First-principles data

Crystal, Symmetry, Case, experiment, Theory, Longitudinal sound speed in the polycrystalline material [km s⁻¹], Transverse sound velocity vt of the polycrystalline aggregate [km s⁻¹], Elastic-constant Debye temperature TD [K]
L21 GaPd2Sc, -, -, -, PET-OMAD-S (machine-learned potential), 4.419, 1.764, 238.2
B1 tantalum carbide, -, at 5 GPa, "TaC (Fm-3m) at ambient pressure: Debye temperature = 616 K (calorimetric, per gram-atom of alloy, low-temperature heat capacity)", PET-OMAD-S (machine-learned potential), 6.041, 3.295, 495.5
Zr2TaB6, R-3m, -, -, PBE, 8.350, 5.282, 806.8
lithium cyanamide, No. 139, +2% uniaxial strain along [001], -, PBEsol, 6.949, 3.417, 503.9